Compound  System  Functional  Remark  ΔE_sub (static, no vibrations) [kJ mol⁻¹]  ΔH_sub(298 K) estimated as ΔE_static − 2RT [kJ mol⁻¹]  DFT-D4 dispersion term in the electronic sublimation energy [kJ mol⁻¹]
solid Zr(C6H6NO)2(NMe2)2 (C6H6NO has SMILES Cc1cccc([O-])n1)  hypothetical molecular crystal, P-1, primitive cell containing 2 f.u., structure prototype: the Ti analog  r2SCAN-D4//rev-vdW-DF2  the same calculation in rev-vdW-DF2 missed its lab check on differences between like compounds  122.4  117.4  78.8